InP in F4̄3m, decohesion between adjacent (111) planes, fracture surfaces ending in In and P layers respectively, originally 2.56 Å apart
functional: r2SCAN
remark: may depend on the slab's thickness
rigid separation energy in the large-separation limit: 2.619 J/m^2

Ru in P6₃/mmc, substitutional Mn-Mn pair on Ru sites, 96-site supercell, 4.25 Å apart on lattice sites 4.27 Å apart, 3 shared host neighbours, parallel moments
functional: PBEsol on rescaled r2SCAN geometries
remark: the same calculation in r2SCAN missed its lab check on indium's pairs in Cu and Ag; the functionals find different magnetic states
binding energy (positive for attraction): -0.001 eV

monoclinic ZrO₂, N–Ge complex (NO–GeZr), lowest-energy configuration for each charge state
functional: HSE06
remark: its two charges lie on unlike sites or axes; not checked against measurements
(+3/+1) charge transition level above the VBM at -1.5% hydrostatic volume change: 2.111 eV
(+3/+1) charge transition level above the VBM at +1.5% hydrostatic volume change: 2.169 eV
CTL (+3/+1) referenced to the valence band edge, -2% in-plane biaxial strain on (001): 2.054 eV
defect level E(+3/+1) − Ev, uniaxially stressed along [100] to -1% strain: 2.113 eV
defect level E(+3/+1) − Ev, uniaxially stressed along [100] to +1% strain: 2.156 eV

cubic GaAs, W replacing Ga (WGa), charge 0, spin 1/2, about D2d symmetry, nucleus: As with 4 Ga at 2.45 to 2.46 Å, 6.17 Å from the atom with the most spin, mean of 4 alike
functional: DD-PBE0 on HSE06 geometries
remark: the ground state is unsure
⁷⁵As nuclear quadrupole coupling constant: 6.30 MHz
net unpaired spin inside the atomic Voronoi polyhedron: 0.005 electrons

wurtzite GaN in P6₃mc, Sc–Mn complex (ScGa–MnGa), charge +2, spin 1, about Cs symmetry, nucleus: Ga with 4 N at 1.92 to 2.04 Å, 3.2 Å from the atom with the most spin, mean of 2 alike
functional: PBEsol on HSE06 geometries
⁶⁹Ga quadrupole coupling constant: 27.0 MHz
net unpaired spin inside the atomic Voronoi polyhedron: 0.009 electrons

a-GeSe₂, reaction Ge-Se + HF → Ge-F + H-Se of one molecule with one Ge-Se bond, lowest obtained in a survey of bonds of the same type
functional: rev-vdW-DF2 on r2SCAN+rVV10 geometries
remark: the same calculation in r2SCAN+rVV10 missed its lab check on reaction energies; a learned potential made the glass
product-state energy with the free molecule plus empty glass as the zero of energy (negative = more stable): -0.22 eV

surface reaction ZrBr(a) → Zr(a) + Br(a) on Si-terminated ZrSi₂(021), indexed with c < a < b
functional: rev-vdW-DF2
remark: this method missed its lab check
intrinsic activation energy of the surface step, from the adsorbed reactant: 1.10 eV

Al₂O₃ (amorphous, bare surface), surface Al atom (bonded to 4 O, and to Cl of the adsorbate; 1.0 Å below the adsorbate-free surface's top heavy atom) beside reacted BCl3 (split into BCl2 (on Al and O) and Cl (on Al)), adsorbate coverage of 0.90 per nm²
functional: r2SCAN on r2SCAN+rVV10 geometries
remark: one small patch, and a learned potential made the glass; other products may be lower
atoms-in-molecules (AIM) charge on Al in the ground state: 2.48 e
q_Bader(Al) with the core hole (hole charge included): 2.87 e

α-cristobalite SiO₂(101) surface with 4.9 single silanol groups/nm², reaction Ge-O-H* + SiMe3(NMe2) → Ge-O-SiMe3* + HNMe2 (next cycle's ligand exchange; following O-H* + GeCl4 → O-GeCl3* + HCl and then O-GeCl3* + H2O → O-GeCl2(OH)* + HCl and then O-GeCl2(OH)* + H2O → O-GeCl(OH)2* + HCl and then O-GeCl(OH)2* + H2O → O-Ge(OH)3* + HCl; the grafted Ge is bonded to one O of the surface), in-plane supercell area of 1.63 nm²
functional: HSE06-D3(BJ)//r2SCAN+rVV10 with a CCSD(T) cluster correction
remark: not checked against measurements
E(pre-reaction complex) − E(surface) − E(gas-phase reactant): -1.00 eV
reaction energy from separated reactants to separated products: -1.06 eV
reaction energy ΔEr before product desorption, referenced to the separated reactants: -1.37 eV
gaseous product desorption energy: 0.32 eV

HfZrO₄ in Pc, O–Ta complex (Oᵢ–Ta(Hf)), polar orthorhombic phase, Hf and Zr in alternate (001) planes, charge -2, spin 1/2, about C1 symmetry, nucleus: Ta with 8 O at 2.00 to 2.65 Å, part of the defect and with the most spin
functional: HSE06
remark: transition-metal guests' couplings missed their lab check; much of the isotropic part may be the PAW potential's error; the PAW potential made test molecules' isotropic parts too large; the orbital term is left out, and may be large; the isotropic part lacks core polarization; in a test radical the isotropic part was over 25% off the all-electron value
¹⁸¹Ta hyperfine matrix eigenvalue with the smallest absolute value: -278 MHz
intermediate-magnitude principal value of the ¹⁸¹Ta hyperfine coupling tensor: -404 MHz
tantalum-181 principal hyperfine parameter of greatest magnitude: -496 MHz

transfer of one hydrogen atom from SiH₃Cl* to the surface, leaving SiH₂Cl*, on NiSi(111) (Ni/Si-terminated, 2.6 preadsorbed PF₃/nm²), in-plane cell area 1.16 nm²
functional: harmonic transition-state theory on optB88-vdW//rev-vdW-DF2
remark: the same calculation in rev-vdW-DF2 missed its lab check on clean surfaces' barriers; an adsorbed state may be short-lived
200 °C forward rate constant, log10(k/s⁻¹): 6.7
300 °C forward rate constant, log10(k/s⁻¹): 7.6
400 °C forward rate constant, log10(k/s⁻¹): 8.3

the transition state of the gas-phase addition WO2Cl2 + HF → WO(OH)Cl2F, singlet path
functional: ωB97X-D3(BJ)
magnitude of the imaginary wavenumber: 1021 1/cm
net Hirshfeld charge on the first reactant moiety: 0.11 e

atomic Cl adsorbate on Si-terminated NiSi₂(111) with a preadsorbed Si density of 13.0 per nm², in-plane cell area 1.15 nm²
functional: rev-vdW-DF2
d_min(Cl–Si), adsorbate Cl to surface Si: 2.10 Å

wurtzite CdSe in P6₃mc, Re replacing Cd (ReCd)
functional: DD-RSH-CAM
FWHM at 300 K of the luminescence from hole capture by a centre of charge 0: 0.38 eV

C in Fd3̄m, Ar interstitial (Arᵢ), charge-neutral
functional: PBEsol (partly with r2SCAN force constants) + T-matrix and Boltzmann transport
remark: the same calculation in r2SCAN missed its lab check; from a small supercell, whose images affect the defect strongly
defect density threshold for 10% suppression of κph at T = 300 K: 1.5e+18 cm⁻³
defect density threshold for 50% suppression of κph at T = 300 K: 2.1e+19 cm⁻³

MgZnSe₂ in P4̄m2, Ti replacing Zn (TiZn), chemically ordered alloy
functional: HSE06
remark: less sure for a partly filled d or f shell; the host's gap may be too narrow; this method missed its lab check
ε(2+/+) − Ev: 0.51 eV
Ec − ε(2+/+): 2.43 eV
ε(+/0) − Ev: 1.75 eV
Ec − ε(+/0): 1.20 eV